- YReOs2Si2 (Cmmm): SCAN (remark: doubtful: it includes the strain energy of another functional's geometry) ΔH_f -0.43 eV per atom
- Ni2Sn (P63/mmc), at 10 GPa: SCAN volume per atom 12.7 Å3/atom